Calculated properties

formula & system & functional & remark & bond length d(C-C) [Å] & bond length d(C-N) [Å] & z coordinate relative to the highest non-hydrogen atom of the slab without adsorbate [Å] \\
\hline
fluorinated m-HfO2(001) with 7.6 bridging F/nm² & C atom (bonded to 2 C and N) of intact adsorbed aniline, at a coverage of 0.95/nm² & r²SCAN+rVV10 & one of several forms of this termination; the surface is metastable, as it has a lower form & 1.39 & 1.44 & 1.9 \\